Simulation summary

Crystal  System  Functional  Remark  Zn 2p XPS binding energy shift vs. the mean over Zn atoms in the defect-free film [eV]
a-InGaZnO4  Zn atom (with a share of the trapped electrons; neighbours O at 1.92, 2.08 and 2.19 Å; nearest metal Ga at 2.41 Å; 2.47 Å from the defect) at interstitial H (charge -1; as a hydroxyl; nearest metals Zn at 2.5 Å, Zn at 2.6 Å, In at 2.6 Å, In at 2.8 Å and Ga at 2.9 Å)  HSE06 ΔSCF on r2SCAN geometries  not checked against measurements; a learned potential made the glass; metals trap two of the electrons, and in HSE06 such forms are almost never as stable as charge +1; includes a lasting rearrangement of the glass; without the cell's charged background, about 0.2 eV higher per unit of positive charge  -0.05